Calculated properties

At the r2SCAN ΔSCF on r2SCAN+rVV10 geometries level, a Ru atom (in C6H8Ru; bonded to 4 C, and to O and 3 Ru of the surface) of reacted (benzene)(1,3-cyclohexadiene)ruthenium (split into C6H8Ru (on O and Ru) and C6H6 (with no bond to the surface)) on 0.25 ML O(hcp)/Ru(0001)-(2×2) (areal coverage of 0.99 per square nanometer) (remark: not checked against measurements; other products may be lower; less sure for a transition metal in a compound) shows a core-level Ru 3d5/2 binding-energy shift (relative to Ru bonded to 10 C in gaseous Ru(C6H6)(chd), after adding the adsorbate-free surface's work function) of -0.50 eV, an initial-state part of the Ru 3d5/2 shift (relative to Ru bonded to 10 C in gaseous Ru(C6H6)(chd), after adding the adsorbate-free surface's work function) of 2.06 eV and a final-state (screening) part of the Ru 3d5/2 shift (relative to Ru bonded to 10 C in gaseous Ru(C6H6)(chd), after adding the adsorbate-free surface's work function) of -2.56 eV.
According to HSE06 hybrid DFT, an O vacancy with added H near the interface of orthorhombic HfO2(100) on amorphous SiO2 (d = 0.7 Å from interface 1, in the o-HfO2 region) (remark: one site in one model; the defect moves or rebonds away from this site; the passivant doesn't stay bonded at the defect; its depth differs with its charge; not checked against measurements) has a binding energy (positive if bound) relative to interstitial H 6.1 Å into the orthorhombic HfO2 (Fermi level at the VBM of orthorhombic HfO2) of 0.57 eV and a binding energy (positive if bound) relative to interstitial H 6.1 Å into the orthorhombic HfO2 (Fermi level at mid-gap of orthorhombic HfO2) of 0.57 eV.
According to HSE06 hybrid DFT, a Si vacancy with added 4 H near the interface of HfO2/SiO2 on Si0.75Ge0.25(001) strained to Si (3.1 Å into the Si0.75Ge0.25 from interface 1, the upper (001) face of Si0.75Ge0.25 against SiO2) (remark: one site in one model; the defect moves or rebonds away from this site; not checked against measurements) has a binding energy (positive if bound) relative to 4 free H atoms (Fermi level at mid-gap of Si0.75Ge0.25) of 12.20 eV and a binding energy (positive if bound) relative to 4 free H atoms (Fermi level at the CBM of Si0.75Ge0.25) of 11.29 eV.
At the r2SCAN+rVV10 level, a Br atom (bonded to Si, and to Hf of the surface; one of 2 alike) of intact adsorbed SiBr4 on hydroxylated m-HfO2(-111) slab with 2.3 singly coordinated and 2.3 bridge-bonded OH groups per nm² of surface (areal coverage of 0.76 per square nanometer) (remark: partly dissociated, with a bond stretched by over 18%; at best metastable, as a reacted form is lower) shows a bond length Br-Si of 2.47 Å, a bond length Br-Hf (to the surface) of 2.93 Å and a height above the adsorbate-free surface's top heavy atom of 1.4 Å.
According to a mean-field microkinetic model on rev-vdW-DF2 (worse than guessing on published processes), thermal ALD of Cu on Cu(111) from Cu(hfac)(cod), then CH3CH2I, then H2 (doses: 10 Pa for 2 s then 100 Pa for 10 s then 100 Pa for 10 s, with 5 s purges, cod: 1,5-cyclooctadiene, hfac: hexafluoroacetylacetonate) (remark: this model missed its lab check; the precursor already loosens a ligand as it lands; the model has no sink for the precursor's carbon, so any that stays limits growth; self-limited growth, with solid C favoured; not yet steady) has a net Cu growth per cycle (200 °C) of 0.43 atoms/nm².
At the PBEsol on HSE06 geometries level, a Zr_Y-O_i pair in C-type Y2O3 (charge 0, spin 1/2, on the Y site with 6 O at a mean 2.28 Å, about C1 symmetry, nucleus: Y with 7 O at 2.24 to 2.48 Å, 2.3 Å from the atom with the most spin) (remark: this charge is never the stable one; the isotropic part lacks core polarization) shows an isotropic ⁸⁹Y hyperfine coupling a of 4.21 MHz and an axial ⁸⁹Y hyperfine coupling b (A∥ = a + 2b) of -0.75 MHz.
At the HSE06+D3(BJ)//r2SCAN+rVV10 level, Re/GaAs(110) (single adatom, bare surface) (unreacted on the surface) (remark: the same calculation in r2SCAN+rVV10 missed its lab check) shows a binding energy against the free atom (positive if bound) of 3.45 eV.
According to rev-vdW-DF2, the AlCl–Cl bond-breaking step AlCl2* → AlCl* + Cl* on Al-terminated D023-ZrAl3(110) (remark: this method puts whole depositions too far uphill) has a reaction energy (each species adsorbed separately) of 0.10 eV.